Crystal & Symmetry & Theory & Result \\
\hline
Cs10Po4Se & I4/m & r2SCAN+rVV10 & mean Bader basin volume (Cs) 44.1 Å³; mean Bader basin volume (Po) 72.0 Å³; mean Bader basin volume (Se) 53.5 Å³ \\
Bi2Ge2Te5 & R3m & r2SCAN+rVV10 & electrons per atom (filled shells, Bi 6s) 2.0; band centre from the valence band top (filled shells, Bi 6s) -11.52 eV; electrons per atom (filled shells, Bi 6p) 2.6; electrons per atom (filled shells, Ge 4s) 1.8; band centre from the valence band top (filled shells, Ge 4s) -7.55 eV; electrons per atom (filled shells, Ge 4p) 2.2 \\